Simulation summary

LDA on r2SCAN+rVV10 geometries predicts that a ferroelectric Pca2_1 Hf0.5Zr0.5O2(001) film sandwiched between Ti-terminated TiN(111) electrodes under short-circuit conditions (8 cation planes thick, ordered alloy, rock-salt TiN strained to fit the film, abrupt single-domain model, polarization counted from cubic fluorite, with W in place of the metal of the electrode's first plane at its top interface) (remark: not checked against measurements; such voltages were far off in lab checks, mostly with the wrong sign) has a built-in bias Vbi (TE minus BE electron barrier, D = 0) of 0.69 V.

RPBE on r2SCAN+rVV10 geometries predicts that a shorted capacitor of wurtzite Al0.67Sc0.33N (0001) between Pt(111) electrodes (8 cation planes thick, ordered alloy with zigzag chains of the rarer cation, fcc Pt strained to fit the film, abrupt single-domain model, with Ta in place of the metal of the electrode's first plane at its top interface) (remark: not checked against measurements; an electrode reconstructed; such voltages were far off in lab checks, mostly with the wrong sign) has a built-in bias Vbi (TE minus BE electron barrier, D = 0) of -0.66 V.

TASK on r2SCAN+rVV10 geometries gives the short-circuited W(110)/Pca2_1-Hf0.5Zr0.5O2(001)/W(110) heterostructure (8 cation planes thick, ordered alloy, bcc W strained to fit the film, abrupt single-domain model, polarization counted from cubic fluorite, with 1/2 O added and 1/2 H added for each outermost cation at its top interface) (remark: not checked against measurements; such voltages were far off in lab checks, mostly with the wrong sign) a built-in bias Vbi (TE minus BE electron barrier, D = 0) of -0.10 V.